Simulation summary

intermetallic TiCo (Pnma), (100) surface, 7.8 Å thick film by r2SCAN meta-GGA => mean nearest-neighbour distance 2.383 Å, slab thickness between the outermost nuclei 6.834 Å, minimum atomic pair distance r_min 2.365 Å
CsRb2MgBr5 (cesium rubidium magnesium bromide) (Immm), (100) surface, 7.9 Å thick film by HSE06 hybrid DFT => mean nearest-neighbour distance 2.923 Å, slab thickness between the outermost nuclei 5.404 Å, minimum atomic pair distance r_min 2.558 Å
V3Si2 (vanadium silicide) (P4/mbm), (100) surface, 6.3 Å thick film by r2SCAN meta-GGA => mean nearest-neighbour distance 2.422 Å, slab thickness between the outermost nuclei 5.087 Å, minimum atomic pair distance r_min 2.402 Å
Ca3Ga2Ge2 (Immm), (010) surface, 8.9 Å film by r2SCAN meta-GGA => mean nearest-neighbour distance 2.716 Å, slab thickness between the outermost nuclei 6.809 Å, minimum atomic pair distance r_min 2.430 Å
intermetallic Au6Cu5 (Immm), (001) surface, 11.8 Å thick film by r2SCAN meta-GGA => mean nearest-neighbour distance 2.620 Å, slab thickness between the outermost nuclei 10.40 Å, minimum atomic pair distance r_min 2.587 Å
intermetallic LuSn2 (Cmcm), (001) surface, 10.6 Å thick film by r2SCAN meta-GGA => mean nearest-neighbour distance 3.007 Å, slab thickness between the outermost nuclei 8.950 Å, minimum atomic pair distance r_min 2.895 Å
intermetallic Mg5Bi, thin (10-10)-oriented layer, thickness ≈ 8 Å, indexed as {11-20} in the underlying hexagonal cell, In substituted for the outermost Mg by DFT (PBEsol) => mean nearest-neighbour distance 3.036 Å, thickness excluding van der Waals radii 7.150 Å, nearest-neighbor distance between a substituted site and the rest of the film 2.985 Å
As2Ga3InN2 (R3m), (11-20) surface, 7.2 Å thick film by DFT (PBEsol) => mean nearest-neighbour distance 2.138 Å, slab thickness between the outermost nuclei 7.208 Å, minimum atomic pair distance r_min 1.873 Å